First-principles data

Q: What does ωB97M-V/SMD//B3LYP-D4 give for water-induced Si-C bond scission in the Si(OH)₃-CH₂SiH₃ cluster model of SiC or SiCO in aqueous solution (extra explicit H2O: 6, medium: pure water, mechanism: associative) (remark: this method missed its lab check)?
A: The ΔE‡_elec(gas) contribution to ΔG‡ (25 °C) is 100.5 kJ/mol, the implicit solvation contribution to the free energy barrier at 25 °C is 14.4 kJ/mol, the zero-point energy contribution to the Gibbs free energy of activation at 25 °C is 7.4 kJ/mol, the thermal enthalpy part of the Gibbs energy barrier at 25 °C is -5.6 kJ/mol and the entropic barrier −TΔS‡ at 25 °C is 60.1 kJ/mol.